Simulation summary

| compound | space group | system | method | remark | result |
|---|---|---|---|---|---|
| lead mercury selenide (PbHgSe₂) | Pnma | - | r2SCAN meta-GGA | doubtful | reciprocal of the direction-averaged inverse hole effective mass 0.442 m₀ |
| Rb₂SrF₂I₂ | I4/mmm | - | GGA-PBEsol | - | reciprocal of the direction-averaged inverse hole effective mass 1.008 m₀; Hill shear modulus 11.75 GPa; Young's modulus (Voigt–Reuss–Hill average) 29.22 GPa; elastic modulus C11 51.86 GPa; elastic modulus C12 21.24 GPa |
| GaSF | P3m1 | at 1 GPa | rVV10 | - | reciprocal of the direction-averaged inverse hole effective mass 1.692 m₀ |
| In2O3 | Cmcm | - | r2SCAN meta-GGA | - | reciprocal of the direction-averaged inverse hole effective mass 2.592 m₀ |